formula, space group, case, functional, result
Ti3Pd3Si2Ge, P-6, -, DFT-r2SCAN, theoretical energy gap 0.00 eV
Al3 La1 Pd2 Rh1 Y2, Amm2, under uniaxial strain of -1.5% in the [001] direction, DFT-PBEsol, electronic DOS in a window of about ±0.2 eV centered on the Fermi energy 0.663 states/eV per atom
ε-TeI4, -, +2.4% (001) biaxial strain, rev-vdW-DF2, direction-averaged hole mass mh (harmonic mean) 1.458 m_0; E_strained − E_unstrained 2.739 meV/atom; mean in-plane stress σ∥ (positive = tensile) 0.429 GPa
Ca1 Cl8 Mg1 Sr2, Cmmm, -, DFT-r2SCAN, CBM effective mass 0.57 m_0